First-principles data

| Formula | Symmetry | Case | Functional | Remark | Result |
|---|---|---|---|---|---|
| MgF2 | Imma | Cu at the Mg position, on 1 of 8 sublattice sites | GGA-PBEsol | - | total spin magnetic moment of the cell 1 μB; maximum local spin moment 0.739 μB |
| PtCoAl(100) surface | I4mm | t_film = 6.9 Å | MACE-MPA-0 (machine-learned potential) | - | surface formation energy 1.74 J m-2 |
| NbW | Cmmm | - | WC | - | density of states within about 0.2 eV of the Fermi energy 0.584 states/eV per atom; average Fermi velocity 7.948 10⁵ m/s |
| ZnPt | P213 | (001) surface, 4.9 Å film | GGA-PBE | doubtful: it includes the strain energy of another functional's geometry | surface formation energy 1.28 J m-2 |